loss of one H atom from adsorbed SiHF2 to the surface, forming SiF2* and H*, on Si-terminated MoSi2(112) in the tetragonal phase by harmonic transition-state theory on RPBE//rev-vdW-DF2 (remark: no saddle, as the path falls straight to the products) -> log10 of the forward rate constant in s⁻¹ at 200 °C 5.9, log10 of the forward rate constant in s⁻¹ at 300 °C 6.9, log10 of the forward rate constant in s⁻¹ at 400 °C 7.7, log10 of the reverse rate constant in s⁻¹ at 300 °C, per site at unit coverages 7.4
clean α-Al2O3(0001) surface, ordered monolayer of the amine C6H7N (R-NH2 → RNH2*, R = phenyl), molecular coverage 5.11 nm⁻², 2 per periodic cell by BEEF-vdW on rev-vdW-DF2 geometries (remark: this kind of calculation missed its lab check; such changes were mostly too negative) -> work function shift relative to the uncoated surface, from the vacuum potential step in the absence of band bending -3.20 eV
HCHO adsorbed on bare W(110), coverage 0.88 per nm², intact by r²SCAN+rVV10 -> shortest C(adsorbate)-W(surface) bond length 2.25 angstrom, shortest O(adsorbate)-W(surface) bond length 2.06 angstrom, shortest H(adsorbate)-W(surface) bond length 2.07 angstrom, largest C-O bond length change, adsorbed minus free molecule 0.252 angstrom, largest C-H bond length change, adsorbed minus free molecule 0.040 angstrom
electron-induced heterolytic cleavage BBrI2 → BI2⁺ + Br⁻ in the gas phase by CCSD(T)//ωB97X-D3(BJ) (remark: not checked against measurements) -> minimum energy thermochemically required for the reaction at 0 K 7.62 eV
the aqueous cleavage of the Ga-N bond of [Ga(OH)3-NH2]⁻ (a cluster model of GaN in an alkali) by HF with H3O⁺, 3 further explicit waters, etchant at 1 mol/L, its parts already together, a path on which the metal first binds the new group by ωB97M-V/SMD//B3LYP-D4 (remark: this method missed its lab check; includes the metal's uptake of water; the metal may hold too few waters) -> reactant-complex free energy at 25 °C, referenced to the free reactants -118.9 kJ/mol, ΔG_TS1 relative to the sum of the isolated reactants (Ga–F bond making, T = 25 °C) -108.6 kJ/mol, Gibbs free energy of the intermediate (bond intact, new non-water ligand on the metal) relative to the separated reactants at 25 °C -140.0 kJ/mol, Gibbs free energy of TS2 (Ga–N bond cleavage) relative to the separated reactants at 25 °C -105.0 kJ/mol, ΔG(separated reactants → product complex) at 25 °C -143.2 kJ/mol
gaseous C3F6, name: hexafluoropropene by ωB97M-V//ωB97X-D3(BJ) -> cation relaxation energy (E_relaxed − E_neutral geometry) -0.61 eV
the reaction MoCp(CO)2(NO)(g) + 2/3 CH3CH2OH(g) → Mo(s) + 5/6 CpH(g) + 1/6 CH2CHCCH(g) + 2/3 CH3CHO(g) + 3/2 CO2(g) + 2/3 HCN(g) + 1/6 N2(g) by CCSD(T) with measured sublimation enthalpies -> ΔH_298K for the reaction -0.80 eV
wurtzite aluminium nitride in P63mc, B–O complex (B_Al–O_N), charge +1, atom: N with 1 B at 1.53 Å and 3 Al at 1.96 to 1.98 Å, 1.5 Å from the defect by r²SCAN ΔSCF (remark: such values missed their lab check) -> N 1s binding energy shift with respect to the pristine bulk 1.30 eV, initial-state N 1s binding-energy shift with respect to the pristine crystal 1.35 eV, final-state term of the N 1s CLS (referenced to the defect-free bulk) -0.05 eV
Ir(cyclo[CCHCHCHCH])(C2H4)2 adsorbed on Al/Ir-terminated IrAl(110) by rev-vdW-DF2 (remark: this method missed its lab check) -> formation energy, ΔE_form, using solid Ir, CH4 gas and H2 gas as references 8.74 eV
(010) 180° domain wall in orthorhombic Pca21 HfO2, with the tetragonal pattern kept and the polar layers shifted by half a cell by LDA on r²SCAN+rVV10 geometries (remark: not checked against measurements) -> DW energy 406.4 mJ/m², barrier to translate the whole wall by one step with each O remaining in its original cation tetrahedron 131.3 mJ/m²
amorphous In-Ga-Zn-O (In:Ga:Zn = 1:1:2), O atom (neighbours Zn at 1.93 Å (which has 4 O), In at 2.08 Å (5 O), In at 2.17 Å (6 O); 3.85 Å from the defect) at an O vacancy holding two H (charge 0; as two H on metals; the missing O was bonded to 3 In and 1 Zn; nearest metals In at 2.1 Å, Zn at 2.3 Å, In at 2.5 Å, In at 2.6 Å and Zn at 3.4 Å) by r2SCAN meta-GGA (remark: such values missed their lab check; a learned potential made the glass; includes a lasting rearrangement of the glass) -> nuclear quadrupole coupling constant C_Q of ¹⁷O 4.29 MHz, η (EFG) 0.49
In2O3 (Ia-3) with Mo on 6.25% of the In sites (1.9×10²¹ cm⁻³), periodic array of neutral dopants, site beside 6 O, at the undoped r2SCAN lattice, site symmetry -3, no spin-orbit coupling by HSE06 on r²SCAN geometries (remark: not checked against measurements; another form is close in energy, and other methods may prefer it) -> magnetic moment per dopant atom 3 Bohr magnetons, magnetisation projected onto the Mo atom 2.52 Bohr magnetons, magnetization on the sites adjacent to Mo 0.01 Bohr magnetons